Calculated properties

- Ca2La4CoNi3 [Cm]: hybrid DFT (HSE06) density of states within about 0.2 eV of the Fermi level 0.672 states/eV per atom